Simulation summary

cubic AgCu$_{2}$Al (F-43m) was studied in EAM (force field) (remark: without LO-TO splitting), where its top optical phonon equals 231 cm⁻¹.

orthorhombic ordered Sn$_{0.5}$Ge$_{0.5}$O$_{2}$ (Cmmm) was studied in GGA-PBEsol, where its energy of formation equals -1.7 eV per atom.